LDA (VWN) run on L12 Pd3Fe finished: DOS near E_F (about ±0.4 eV) = 1.116 states/eV per atom, spin polarisation of the electronic states near the Fermi level = -51.13 %, max. atomic spin moment m_s = 3.260 μ_B; vs observed: ordered moment 2.86 μB (Cu3Au type, for Fe)
HSE06 run on tetragonal Ag3PdBa2Sb4 (P-4m2, No. 115), neutral point defect Ag_{i}, 30-atom simulation cell (remark: doubtful) finished: DOS near E_F (about ±0.4 eV) = 0.305 states/eV per atom
r²SCAN run on triclinic NbTaC2 (P-1, No. 2), neutral point defect v_{C} (site 2 of 5), 32-atom simulation cell finished: DOS near E_F (about ±0.4 eV) = 0.339 states/eV per atom
GAM run on monoclinic Al2Cu3Au (C2/c, No. 15) finished: DOS near E_F (about ±0.4 eV) = 0.228 states/eV per atom
r²SCAN run on trigonal NiHf6Se2 (P31m, No. 157), neutral point defect v_{Hf} (11-fold site), 27-atom simulation cell finished: DOS near E_F (about ±0.4 eV) = 0.604 states/eV per atom
PBEsol run on rhombohedral ZrRu2PbO6 (R3, No. 146), neutral point defect v_{Zr}, 40-atom simulation cell finished: DOS near E_F (about ±0.4 eV) = 0.635 states/eV per atom, spin polarisation of the electronic states near the Fermi level = -14.27 %, net magnetic moment of the simulation cell (spin only) = 5.743 μ_B, max. atomic spin moment m_s = 0.725 μ_B
r²SCAN run on tetragonal ZnRuMn2N (P4/mmm, No. 123), point defect In_{Zn}, 1 of 8 replaced finished: DOS near E_F (about ±0.4 eV) = 0.540 states/eV per atom, net magnetic moment of the simulation cell (spin only) = 0.006 μ_B, max. atomic spin moment m_s = 3.227 μ_B
LDA run on Hf2BN (Cmcm) finished: DOS near E_F (about ±0.4 eV) = 0.293 states/eV per atom
PBEsol run on Ti5Nb2 (C2/c) finished: DOS near E_F (about ±0.4 eV) = 1.328 states/eV per atom
HSE06 run on hexagonal Fe7B3 (P63mc, No. 186), point defect C_{B}, 1 of 12 replaced finished: DOS near E_F (about ±0.4 eV) = 0.250 states/eV per atom, spin polarisation of the electronic states near the Fermi level = -35.08 %, net magnetic moment of the simulation cell (spin only) = 68.41 μ_B, max. atomic spin moment m_s = 2.763 μ_B
r2SCAN+SOC run on orthorhombic Sc5Ge2Te2 (Cmce, No. 64) finished: DOS near E_F (about ±0.4 eV) = 0.789 states/eV per atom
HSE06 run on rhombohedral HfBaAs2 (R-3m, No. 166) finished: DOS near E_F (about ±0.4 eV) = 0.107 states/eV per atom
r²SCAN run on orthorhombic Co5La2B4 (Fmmm, No. 69), point defect Rh_{Co} (site 2 of 3), 1 of 15 replaced finished: DOS near E_F (about ±0.4 eV) = 0.425 states/eV per atom
r²SCAN run on InTi2N MAX phase, point defect Ca_{Ti}, 1 of 16 replaced finished: DOS near E_F (about ±0.4 eV) = 0.490 states/eV per atom
HISS run on orthorhombic CuNi2Ti (Pmmn, No. 59) finished: DOS near E_F (about ±0.4 eV) = 0.348 states/eV per atom
r²SCAN run on Ni3Ti-type Pd3Ti, point defect Na_{Ti} (site 2 of 2), 1 of 12 replaced (remark: doubtful: the average over energy may be far from the value at the Fermi level itself, and can even change the other way) finished: DOS near E_F (about ±0.4 eV) = 0.301 states/eV per atom
PBEsol run on Sc4IrPt2Zn (R-3m), La substituting for Sc (8-fold site), 1 in 16 finished: DOS near E_F (about ±0.4 eV) = 0.611 states/eV per atom
HSE06 run on rhombohedral Zn3Ba4 (R-3m, No. 166), neutral point defect v_{Zn} (8-fold site), 28-atom simulation cell finished: DOS near E_F (about ±0.4 eV) = 0.949 states/eV per atom
PBEsol run on Ti2RhSi2 (P4/mbm), Ge substituting for Si, 1 in 12 finished: DOS near E_F (about ±0.4 eV) = 0.576 states/eV per atom
HSE12s run on orthorhombic Co2Hf5Sb (Fmmm, No. 69) finished: DOS near E_F (about ±0.4 eV) = 0.732 states/eV per atom
SG4 run on triclinic La6GeP2Te3 (P-1, No. 2), neutral point defect v_{Te} (site 1 of 2), 36-atom simulation cell finished: DOS near E_F (about ±0.4 eV) = 0.480 states/eV per atom
OFR2 run on ScGaAl (P-6m2), Cd substituting for Ga, 1 in 12 (remark: doubtful) finished: DOS near E_F (about ±0.4 eV) = 0.378 states/eV per atom
r²SCAN run on rhombohedral MoHf4C5 (R-3m, No. 166), point defect Y_{Hf} (site 1 of 2), 1 of 16 replaced (remark: doubtful: the cells may differ in a second way, such as a distortion that only some of them made, so their differences needn't come from the stated change) finished: DOS near E_F (about ±0.4 eV) = 0.228 states/eV per atom
PBEsol run on monoclinic InLa2SrN (P2/m, No. 10), point defect Al_{In}, 1 of 6 replaced finished: DOS near E_F (about ±0.4 eV) = 0.635 states/eV per atom
MS-B86bl run on tetragonal Ti3CN2 (P4/nmm, No. 129) finished: DOS near E_F (about ±0.4 eV) = 0.323 states/eV per atom
PBEsol run on RuRhPtAl3 (Amm2), neutral Al vacancy (next to 6 Al, 2 Pt, 4 Rh and 2 Ru), 24-atom cell finished: DOS near E_F (about ±0.4 eV) = 0.244 states/eV per atom
LDA run on monoclinic Ba4SbS2 (P21/m, No. 11), neutral point defect Sb_{S}, 28-atom simulation cell finished: DOS near E_F (about ±0.4 eV) = 0.481 states/eV per atom
r2SCAN+rVV10 run on cubic Fe4MnSc (F-43m, No. 216), point defect Mo_{Fe}, with 3.12% molybdenum (remark: doubtful) finished: DOS near E_F (about ±0.4 eV) = 1.019 states/eV per atom, spin polarisation of the electronic states near the Fermi level = -52.64 %, net magnetic moment of the simulation cell (spin only) = 96.51 μ_B, max. atomic spin moment m_s = 3.812 μ_B
PBEsol run on triclinic Pd2PtFe2Mn (P-1, No. 2) finished: DOS near E_F (about ±0.4 eV) = 0.799 states/eV per atom, spin polarisation of the electronic states near the Fermi level = -34.60 %, max. atomic spin moment m_s = 3.591 μ_B
HSEsol run on orthorhombic PdMg2Sr (Cmcm, No. 63), neutral point defect v_{Sr}, 32-atom simulation cell finished: DOS near E_F (about ±0.4 eV) = 0.446 states/eV per atom
rSCAN run on trigonal TaHfVC3 (P3m1, No. 156) finished: DOS near E_F (about ±0.4 eV) = 0.355 states/eV per atom
LDA run on monoclinic Ag5IrCa6 (C2/m, No. 12), point defect Pt_{Ag} (next to 8 Ca), 1 of 15 replaced finished: DOS near E_F (about ±0.4 eV) = 0.537 states/eV per atom